We ran HSE06 on Mg-site Na adjacent to an interstitial H atom in B1 MgO (charge -1, spin 1/2, about C3v symmetry, nucleus: Mg with 6 O at 2.05 to 2.11 Å, 3.55 Å from the atom with the most spin, mean of 3 alike) (remark: this charge is never the stable one) and found that its ²⁵Mg nuclear quadrupole coupling constant is -2.66 MHz, its asymmetry of the EFG tensor is 0.13 and its Voronoi spin population of the atom is 0.002 electrons.